Computed values

CdI2-type PdTe2
functional: Boltzmann equation in r²SCAN+rVV10
fractional contribution of intermode tunnelling to κph at room temperature from the phonon Boltzmann equation in r2SCAN: 0.69 %
mean fractional phonon linewidth at room temperature from r²SCAN Boltzmann transport calculations: 0.98 %